formula & symmetry & case & method & remark & result \\
\hline
rhombohedral Ir8SeO15 & No. 146 & - & r²SCAN-L & - & density of states within about 0.4 eV of the Fermi level 0.582 states/eV per atom \\
Al4Co & C2/m & - & PBEsol & - & density of states within about 0.4 eV of the Fermi level 0.344 states/eV per atom \\
β-MoB2 & R-3m & In substituting for Mo, 12.5% In & r²SCAN & - & density of states within about 0.4 eV of the Fermi level 0.224 states/eV per atom \\
tetragonal YUO4 & No. 141 & - & PBEsol & doubtful & density of states within about 0.4 eV of the Fermi level 0.789 states/eV per atom; spin polarisation near the Fermi level 80.52 % \\
tetragonal KHg4BiAs2 & No. 99 & - & PBEsol & - & density of states within about 0.4 eV of the Fermi level 0.374 states/eV per atom \\
cubic ZrCo5 & No. 216 & - & PBEsol & - & density of states within about 0.4 eV of the Fermi level 1.375 states/eV per atom; spin polarisation near the Fermi level -68.03 %; largest spin moment on one atom 1.655 μB \\
V4MoCr3 & Pmmm & neutral Cr-on-Mo antisite, 32-atom cell & vdW-DF-cx & - & density of states within about 0.4 eV of the Fermi level 1.020 states/eV per atom \\
TiW2 & Fd-3m & Hf substituting for Ti, 1 in 8 & SCAN & - & density of states within about 0.4 eV of the Fermi level 0.505 states/eV per atom \\
tetragonal Pt5NiP & No. 123 & - & BLYP & not the ground state; doubtful & density of states within about 0.4 eV of the Fermi level 1.139 states/eV per atom \\
trigonal Mg3PdGa2Al3 & No. 157 & neutral Mg vacancy, 27 atoms per supercell & rMS-RPBEl & - & density of states within about 0.4 eV of the Fermi level 0.366 states/eV per atom \\
hexagonal Sc10Ge3Te3 & No. 189 & - & AM05 & - & density of states within about 0.4 eV of the Fermi level 0.822 states/eV per atom \\
hexagonal Hf3Ti2Sb3 & No. 193 & - & rev-vdW-DF2 & - & density of states within about 0.4 eV of the Fermi level 0.837 states/eV per atom \\
tetragonal Pt5ZnAs & No. 123 & P substitutional on As, 1-in-4 replacement & r²SCAN & - & density of states within about 0.4 eV of the Fermi level 0.431 states/eV per atom \\
tetragonal LaRu2Ga2B & No. 123 & - & optB88-vdW & - & density of states within about 0.4 eV of the Fermi level 0.361 states/eV per atom \\
hexagonal hafnium ditelluride (HfTe2) & No. 186 & Sc substitutional on Hf, 1-in-8 replacement & r²SCAN & - & density of states within about 0.4 eV of the Fermi level 0.192 states/eV per atom \\
cubic CmO2 & No. 225 & - & PBEsol+U+SOC & doubtful & density of states within about 0.4 eV of the Fermi level 0.518 states/eV per atom \\
tetragonal Au9AgIn2 & No. 123 & Pd substitutional on Au (site 2 of 4), 1-in-18 replacement & MS-PBEl & - & density of states within about 0.4 eV of the Fermi level 0.316 states/eV per atom \\
tetragonal ZrTi2MoGe2 & No. 99 & - & optB88-vdW & - & density of states within about 0.4 eV of the Fermi level 0.701 states/eV per atom \\
cubic PtAg3 & No. 221 & Bi substitutional on Ag, 1-in-24 replacement & vdW-DF3-opt1 & - & density of states within about 0.4 eV of the Fermi level 0.276 states/eV per atom \\
tetragonal ZrCoPt2 & No. 139 & neutral antisite Zr on the Pt sublattice, 36 atoms per supercell & SCAN+rVV10 & - & density of states within about 0.4 eV of the Fermi level 0.464 states/eV per atom; spin polarisation near the Fermi level -18.43 %; net spin moment of the cell 13.74 μB; largest spin moment on one atom 1.951 μB \\
cubic PdIn & No. 221 & Be substitutional on Pd, 1-in-16 replacement & r²SCAN+SOC & - & density of states within about 0.4 eV of the Fermi level 0.313 states/eV per atom \\
hexagonal Zr3Ta2Ge3 & No. 193 & neutral Ta vacancy, 32 atoms per supercell & AM05 & - & density of states within about 0.4 eV of the Fermi level 0.551 states/eV per atom \\
rhombohedral AuBi2Te & No. 166 & neutral Te vacancy, 28 atoms per supercell & PBEsol & - & density of states within about 0.4 eV of the Fermi level 0.521 states/eV per atom \\
tetragonal MgCo2P2 & No. 139 & In substitutional on Mg, 1-in-5 replacement & HSEsol & - & density of states within about 0.4 eV of the Fermi level 0.409 states/eV per atom \\
Pd9GaSn2 & I4mm & neutral Ga-on-Sn antisite (site 2 of 2), 24-atom cell & r²SCAN+SOC & - & density of states within about 0.4 eV of the Fermi level 0.334 states/eV per atom \\
BaCaCu2Si2 & P-3m1 & neutral Si-on-Cu antisite, 24-atom cell & optB86b-vdW & - & density of states within about 0.4 eV of the Fermi level 0.520 states/eV per atom \\
Ti4Zr2C5 & R-3m & neutral Ti interstitial, 33-atom cell & r²SCAN & - & density of states within about 0.4 eV of the Fermi level 0.508 states/eV per atom \\
tetragonal Y4Rh3Au & No. 123 & neutral Rh vacancy (site 1 of 2), 32 atoms per supercell & HSE06 & - & density of states within about 0.4 eV of the Fermi level 0.476 states/eV per atom \\
cubic PuZn2 & No. 227 & - & PBEsol+SOC & - & density of states within about 0.4 eV of the Fermi level 1.606 states/eV per atom; largest spin moment on one atom 4.757 μB; largest orbital moment on one atom, in size 2.096 μB \\
Pd2Au5Ag & Pbam & - & PBEsol & - & density of states within about 0.4 eV of the Fermi level 0.366 states/eV per atom \\
tetragonal RuCo2Ga4 & No. 139 & - & PBEsol & doubtful: two programs disagree under PBEsol & density of states within about 0.4 eV of the Fermi level 0.465 states/eV per atom; largest spin moment on one atom 0.253 μB \\
monoclinic hafnium disilicide (HfSi2) & No. 15 & Ga substitutional on Hf, 1-in-10 replacement & r²SCAN+SOC & - & density of states within about 0.4 eV of the Fermi level 0.252 states/eV per atom \\